First-principles data

- c-boron nitride, point defect B<sub>i</sub>, total magnetization (μB): 0 for q = +1, 1 for q = 0, metastable minimum for q = +1: DD-r2SCAN + one-dimensional multiphonon theory with HSE06 coupling (remark: the carrier changes its orbital on the way; one vibration describes it poorly; from an extrapolated curve; such values missed their lab check badly, and real capture can be far faster) direct multiphonon capture cross-section at 300 K (hole capture at charge 0) 2.5e-20 cm²
- H-passivated Si(110) (initially one H per top-layer Si) with HCl added at a coverage of 4.8 nm⁻², recoil ejection of SiHCl2 from the surface, whole SiHCl<sub>2</sub> group kicked along the outward surface normal, 1 Si–Si bond to the surface, group's Si atom 1.91 Å below the topmost atom, 1.25 nm² cell, 0 K: r2SCAN+rVV10 on r2SCAN geometries (remark: the same calculation in r2SCAN missed its lab check on differences between elements' cohesive energies) frozen-atom removal energy (to take neutral SiHCl2 far away with every atom frozen) 3.25 eV
- Ir(211) (stepped surface) with Pd on one top-plane Ir site: rev-vdW-DF2 height of Pd above the clean surface's top atoms 0.11 Å, displacement of Pd from the lattice site 0.12 Å, distance from Pd to the nearest Ir 2.72 Å, Bader charge of Pd -0.02 e, largest displacement of a host atom 0.06 Å
- TeO<sub>2</sub> (amorphous), reaction Te-O + NH3 → Te-NH2 + H-O of one molecule with one Te-O bond, in the product structure for one 1.95 Å bond of the attacked TeO4 unit, selected for low transition-state energy, the leaving O bridging 2 Te at an angle of 134°: r2SCAN+rVV10 (remark: a learned potential made the glass; other bonds change too) distance from the attacked Te to the leaving O 2.48 Å, distance from the attacked Te to the molecule's N 2.00 Å, distance from the molecule's N to the transferred H 3.01 Å, distance from the leaving O to the transferred H 0.99 Å
- zinc-blende GaSb in F-43m, interstitial H next to interstitial H, charge 0, C1 but nearly Cs symmetry, local vibrational mode: the highest of 4, mainly a stretch of H-H: r2SCAN meta-GGA harmonic wavenumber 4110 cm-1, harmonic wavenumber (64-site cell, one k-point) 4092 cm-1, harmonic wavenumber (D in place of H at both of the defect's H) 2907 cm-1
- AlN(10-10) surface with every topmost Al capped by one NH<sub>2</sub> and every topmost N by one H, surface N atom (bonded to 2 H and Al, and to Ti of the adsorbate; 0.1 Å above the adsorbate-free surface's top heavy atom; one of 2 alike) beside intact adsorbed TiCl4, 1.08 nm⁻² coverage: r2SCAN ΔSCF on r2SCAN+rVV10 geometries (remark: its lab check passed, but had no case like this) core-level N 1s binding energy (from the vacuum level of the adsorbate-free surface, calibrated to one measured line) 402.52 eV, core-level N 1s binding-energy shift (relative to the substrate's own line) 1.65 eV, initial-state part of the N 1s shift (relative to the substrate's own line) 0.90 eV, final-state (screening) part of the N 1s shift (relative to the substrate's own line) 0.75 eV
- 4H-silicon carbide, (Be<sub>Si</sub> + Ti<sub>Si</sub>) complex, on a hexagonal Si lattice site and a quasi-cubic Si lattice site, respectively, total spin moment 2 μB in the 0 charge state and 1 μB in the -1 charge state: r2SCAN meta-GGA (remark: the spin is unsure) mass-weighted displacement ΔQ between the charge states (0/-1) 0.83 amu^½ Å, largest displacement of an atom between the charge states (0/-1) 0.17 Å
- Ga-site vacancy close to the interface of SiO<sub>2</sub> on the polar Al<sub>0.25</sub>Ga<sub>0.75</sub>N faces, 0.8 Å into the Al0.25Ga0.75N from interface 1, the metal face, (0001), of Al0.25Ga0.75N against SiO2, at a site bonded to 3 N + 1 O: TASK (remark: one site in one model; the defect moves or rebonds away from this site; includes a wider rearrangement of the stack; not converged with the cell's size; the same calculation in HSE06 missed its lab check) transition level above valence band of Al0.25Ga0.75N (+3/+2) 1.36 eV